Computed values

DFT-r2SCAN run on C_O + H near the interface of amorphous SiO2 on amorphous InGaZnO4, 1.7 Å into the amorphous InGaZnO4 from interface 1 (remark: one site in one model; a metastable level in HSE06; the passivant doesn't stay bonded at the defect; its depth differs with its charge; the same calculation in HSE06 missed its lab check) finished: transition level above valence band of amorphous InGaZnO4 (0/-1) = 1.22 eV